Computed values

V2Mo2O11 [Pmmn]
functional: r²SCAN+rVV10
magnetic moment: 0.00 Bohr magnetons per atom